When a (130)-oriented surface of Pd<sub>7</sub>Au<sub>2</sub>O<sub>10</sub> [I4<sub>1</sub>] is calculated with r2SCAN meta-GGA, the surface energy σ is 1.3 J/m².

We ran r2SCAN meta-GGA on the (311) surface of ScMgRuSb [F-43m] (remark: may be polar) and found that its surface energy σ is 0.6 J/m².